Calculations on Na11Ca2Sc2As3 (P-3m1) with r2SCAN yield a net magnetization of 0.00 μB per atom.

With r2SCAN, we obtain for the (10-10) surface of PdHg (P63/mmc) a surface formation energy of 0.71 J/m^2.

With r2SCAN+U, we obtain for BaPbMnTiO6 (R3m) a volume per atom of 12.1 Å³/atom.

With r2SCAN, we obtain for Sn3Ge (Pmn21) a ΔE_f of 0.03 eV atom⁻¹.

Calculations on SrTa2Si4O14 (Cmm2) with r2SCAN yield a ΔE_f of -3.10 eV atom⁻¹.

Calculations on Li2Mg4Pd4GeSb3 (Cmm2) with r2SCAN+rVV10 yield a K_0 of 88 GPa.

With r2SCAN, we obtain for Y4Ga2O9 (P21/c) a phonon mean free path at which the normalized cumulative κ_L reaches 0.5 (BTE with r2SCAN, T = 300 K) of 37.4 nm, a τ_4ph⁻¹/τ_tot⁻¹ for heat-carrying modes (r2SCAN-BTE, T = 300 K) of 16.0 % and a r2SCAN-calculated κ_ph/CLTE at T = 300 K of 0.34 MW/m.

Calculations on TiNb2C3 (P-3m1) with anisotropic Eliashberg theory in PBEsol yield an anisotropic Eliashberg T_c of 5.6 K.